Computed values

crystal; space group; system; method; work function [eV]
(0001) Hf₃Nb₂Ga₃ surface; P6₃/mcm, hexagonal; -; r2SCAN; 3.6
(10-10) LaSm₃ surface; P6₃/mmc, hexagonal; -; r2SCAN; 3.1
(130) Cu₂GaTe₃ surface; Imm2, orthorhombic; -; r2SCAN; 5.2
(100) HfZrOs₂ surface; Fm-3m, cubic; -; r2SCAN+rVV10; 3.5
(110) CaAu₂Si surface; Pnma, orthorhombic; -; r2SCAN; 3.9
(112) alpha-ThSi2-type lanthanum disilicide surface; -; -; r2SCAN; 3.7
(001) Ni₂GeSi surface; P2₁/m, monoclinic; ISPIN = 1; r2SCAN; 4.5
(111) TiGaAl₂ surface; P4/mmm, tetragonal; -; r2SCAN; 4.4